Computed values

Crystal & Symmetry & Case & Functional & Remark & Result \\
\hline
ordered In0.4Ga0.6P0.4Sb0.6 & Cm, no. 8 & - & r2SCAN & - & cell volume per atom 27.3 Å³/atom \\
Sb6SeTe8 & - & neutral tellurium-site vacancy (V(Te)) (site 2 of 4) in a sheet, 30-atom cell, from the pure elements & vdW-DF3-opt2 & doubtful: it includes the strain energy of another functional's geometry & formation energy 1.36 eV \\
ordered Ga0.75Al0.25P0.75As0.25 & Pmm2, no. 25 & (100) facet, 9.7 Å film & HSE06 & - & E_vac − E_CBM 4.26 eV \\
Fe5Co2Ni intermetallic & R3m, no. 160 & - & r2SCAN & - & density of states within about 0.4 eV of the Fermi energy 0.681 states/eV per atom; near-EF spin polarization -58.38 %; highest spin moment of any atom 3.010 μ_B \\